Computed values

1. perovskite F3KZn (Pm-3m, cubic), uniaxially strained by -1% along [001]: PBEsol (remark: doubtful) direction-averaged hole mass mh (harmonic mean) 1.085 m0
2. CoAgZn2 (P4/mmm), -1% biaxial strain in the (001) plane: PBE mean atomic volume 14 Å³/atom
3. tetragonal ordered InTe0.6S0.4 (I4/mmm, tetragonal), uniaxially strained by -1.5% along [100]: PET-MAD-S 1.6 (machine-learned potential) mean atomic volume 27 Å³/atom
4. tetragonal strontium titanium ruthenium oxide (Sr2TiRuO6) (P4/mmm, tetragonal), (001)-plane biaxial strain: -2.25%: SevenNet-0 (machine-learned potential) mean atomic volume 12 Å³/atom
5. Ti3Ta3Al2C4 (P3m1): rVV10 electronic DOS in a window of about ±0.4 eV centered on the Fermi energy 0.354 states/eV per atom
6. hexagonal NbSe2Te2W (P-6m2, hexagonal): rev-vdW-DF2 mass per unit volume 8.135 g/cm³, ⟨dNN⟩ 2.674 angstrom, lattice parameter a 3.494 angstrom, c 13.32 angstrom, average nearest-neighbor distance at the 6-coordinate Nb site 2.616 angstrom
7. TaSi5C6 (P3m1): PET-OMat-S (machine-learned potential) mean atomic volume 11 Å³/atom
8. GaAl6SbAs6 (Cm): HSE06@PBE theoretical minimum direct energy gap 1.724 eV
9. orthorhombic Mo3Al intermetallic (Immm, orthorhombic): LDA electronic DOS in a window of about ±0.2 eV centered on the Fermi energy 0.719 states/eV per atom, ⟨vF⟩ 3.935 10⁵ m/s
10. cubic perovskite CaO3Zr: WC theoretical energy gap 3.3 eV
11. cubic CoFe intermetallic (Pm-3m, cubic): PBEsol magnetic moment 2.2 Bohr magnetons per atom; vs lab value: saturation moment per atom 2.35 μB (CuZn type, 0 K, ordered state)
12. rhombohedral ordered Mg0.5Zn0.5O (R3m, rhombohedral), (0001)-plane biaxial strain: +1.6%: rigid-ion Morse (force field) ΔE vs. the undeformed cell 4.338 meV per atom, mean in-plane normal stress in the tension-positive convention 3.605 GPa
13. molybdenum rhenium selenide (MoReSe4), sheet: LDA electronic DOS in a window of about ±0.2 eV centered on the Fermi energy 0.425 states/eV per atom
14. CsKHfF6 (P3m1): WC Voigt–Reuss–Hill shear modulus 10.53 GPa, E_VRH 28.05 GPa, elastic stiffness constant C11 46.78 GPa, elastic stiffness constant C12 23.36 GPa, elastic stiffness constant C13 18.63 GPa
15. hexagonal yttrium chromium germanide (YCrGe3) (P63/mmc, hexagonal): PBEsol electronic DOS in a window of about ±0.2 eV centered on the Fermi energy 0.355 states/eV per atom, spin polarization around the Fermi energy -49.33 %, largest atomic spin magnetic moment 1.445 μ_B
16. VNbSe4 (Cmmm): LDA magnetic moment 0.0 Bohr magnetons per atom